{"formula": "Pd₅ZnAl₂", "sg": "Pbam", "xc": "r2SCAN", "small-sphere absorption in water over the 400–700 nm range [μm²/μm³]": 19, "small-sphere absorption in water over the 700–1350 nm range [μm²/μm³]": 3.6}
{"formula": "NdCuW₂O₈", "sg": "P1̄", "xc": "r2SCAN shifted to the HSE06 gap", "n (λ = 589 nm, E at 11° to c)": 2.11, "real part of the refractive index at 589 nm with the electric field 16° off the a axis": 2.32, "principal refractive index at 589 nm (29° from b)": 2.46}
{"formula": "Pb₂CuO₂BrCl", "sg": "Cm", "xc": "r2SCAN+rVV10 shifted to the HSE06 gap", "real part of the refractive index at 589 nm with the electric field 9° off the a axis": 2.47, "refractive index at 589 nm for light polarized along b": 2.61, "principal refractive index at 589 nm (axis nearly normal to the ab plane)": 2.66}
{"formula": "Mg2Cu3P", "sg": "P63/mmc", "xc": "r2SCAN", "unsigned quadrupole coupling constant (QCC) of Cu [MHz]": 12.9, "max. NQR freq. (Cu) [MHz]": 7.30, "electric field gradient (EFG) Vzz at phosphorus nuclei [×10²¹ V/m²]": 0.01}
{"formula": "Y2MnCrO6", "sg": "P21/c", "xc": "r2SCAN+U", "band gap pressure coefficient [meV/GPa]": -5.9, "calculated volume deformation potential of the band gap aV [eV]": 1.14, "calculated aV (lowest direct gap) [eV]": 1.26, "d ln μ/d ln V of the magnetic moment μ": 0.22, "B [GPa]": 193}
{"formula": "Ba3Pd2Ge4", "sg": "C2/m", "xc": "r2SCAN", "optical reflectivity R at 450 nm [%]": 38, "optical reflectivity R at 550 nm [%]": 42, "optical reflectivity R at 633 nm [%]": 43, "optical reflectivity R at 650 nm [%]": 45}
{"formula": "C₁₁H₂₄N₂O₄", "sg": "P1", "xc": "r2SCAN+rVV10", "electron density-of-states effective mass [m0]": 9.6, "Nc at 300 K [cm⁻³]": 7.5e+20, "energy of the next conduction band above the lowest one [eV]": 0.12, "effective hole mass [m0]": 5.1, "DOS effective mass m*_DOS (holes) [m0]": 11, "hole effective density of states (Nv) at 300 K [cm⁻³]": 9.2e+20}
{"formula": "Na₃Sc₂InS₆", "sg": "C2/m", "xc": "r2SCAN shifted to the HSE06 gap", "direct absorption onset at α = 1 μm⁻¹ [eV]": 3.23, "calculated absorption onset energy minus bandgap [eV]": 0.47, "direct absorption onset at α = 10 μm⁻¹ [eV]": 3.35, "589 nm absorption coefficient due to k-conserving transitions [per μm]": 0.00, "maximum theoretical PV efficiency for a 0.5-micrometer-thick absorber (direct absorption only) [%]": 2.3}
{"formula": "NbMoMn₄", "sg": "F4̄3m", "xc": "r2SCAN", "partial DOS of Nb 4d states at EF per eV and Nb atom": 1.60, "partial DOS of Mo 4d states at EF per eV and Mo atom": 0.89, "partial DOS of Mn 3d states at EF per eV and Mn atom": 0.91}
{"formula": "Y₁₂MgCu₆", "sg": "Im3̄", "xc": "r2SCAN", "ε′(633 nm)": -4.3, "Im(ε) at 633 nm": 16}
{"formula": "Ba₂Pd₆InP", "sg": "R3̄m", "xc": "r2SCAN", "ε′(633 nm)": 3.4, "Im(ε) at 633 nm": 15}
{"formula": "Co₆Ge₂P", "sg": "P6̄2m", "xc": "r2SCAN", "NN Co–P separation [angstrom]": 2.22, "NN Co–Ge separation [angstrom]": 2.29}
{"formula": "orthorhombic β-sodium vanadyl phosphate", "xc": "r2SCAN+U", "mean Bader basin volume V_Bader of Na [Å3]": 7.5, "mean Bader basin volume V_Bader of V [Å3]": 7.2, "mean Bader basin volume V_Bader of P [Å3]": 2.8, "mean Bader basin volume V_Bader of O [Å3]": 14.7}
{"formula": "olivine-type Ca₂SnS₄", "xc": "r2SCAN+rVV10", "elastic stiffness constant C44 [GPa]": 19.8, "elastic stiffness constant C55 [GPa]": 20.8, "elastic stiffness constant C66 [GPa]": 16.4}
{"formula": "scandium(III) telluride", "sg": "P1̄", "xc": "r2SCAN+rVV10", "calculated direct gap Eg^dir [eV]": 0.84, "calculated SOC-corrected band gap [eV]": 0.08}
{"formula": "TlPbFeF₆", "sg": "P3", "xc": "r2SCAN+U", "thallium 6s occupation number per atom": 1.9, "occupied Tl 6s band centre relative to the VBM [eV]": -1.50, "thallium 6p occupation number per atom": 0.4, "occupied Tl 6p band centre relative to the VBM [eV]": -3.36, "lead 6s occupation number per atom": 1.9, "occupied Pb 6s band centre relative to the VBM [eV]": -5.07}
{"formula": "CdC₁₀N₂H₈Br₂", "sg": "Cmmm", "xc": "r2SCAN+rVV10", "electric field gradient (EFG) Vzz at nitrogen nuclei [×10²¹ V/m²]": -6.93, "η of the EFG at N": 0.23, "unsigned quadrupole coupling constant (QCC) of N [MHz]": 3.42, "max. NQR freq. (N) [MHz]": 2.77, "electric field gradient (EFG) Vzz at cadmium nuclei [×10²¹ V/m²]": -9.04, "η of the EFG at Cd": 0.17}
{"formula": "GdRhIn2", "sg": "Cmcm", "xc": "r2SCAN", "Gd local moment [μ_B]": 7.10, "Rh local moment [μ_B]": -0.07}
{"formula": "Ba₂MnPuS₅", "sg": "Cmc2₁", "xc": "r2SCAN+rVV10", "mean Bader effective charge QB of Ba [e]": 1.48, "mean Bader effective charge QB of Mn [e]": 1.18, "mean Bader effective charge QB of Pu [e]": 1.93, "mean Bader effective charge QB of S [e]": -1.22}
{"formula": "LiCoN", "sg": "Pnma", "xc": "r2SCAN", "net spin moment [μB per atom]": 0.00}
{"formula": "Rb₄YNp₃O₁₂", "sg": "Im3̄m", "xc": "r2SCAN shifted to the HSE06 gap", "zero-frequency electronic refractive index": 2.04, "electronic dielectric constant": 4.15, "n(589 nm)": 2.11, "reciprocal dispersive power": 15, "direct absorption onset at α = 1 μm⁻¹ [eV]": 2.90, "calculated absorption onset energy minus bandgap [eV]": 0.13}
{"formula": "Ni₈AlGe₂", "sg": "C2/m", "xc": "r2SCAN", "formation energy per atom [eV atom⁻¹]": -0.24}
{"formula": "C₇H₆O₄S", "sg": "P2₁/c", "xc": "r2SCAN+rVV10", "carbon 2p occupation number per atom": 2.5, "occupied C 2p band centre relative to the VBM [eV]": -4.69, "hydrogen 1s occupation number per atom": 0.6, "occupied H 1s band centre relative to the VBM [eV]": -5.39, "oxygen 2p occupation number per atom": 4.5, "occupied O 2p band centre relative to the VBM [eV]": -3.57}
{"formula": "Cs₂RbMgI₅", "sg": "Immm", "xc": "r2SCAN+rVV10", "b-axis hole effective mass [m0]": 0.47, "hole effective mass along [100] [m0]": 28}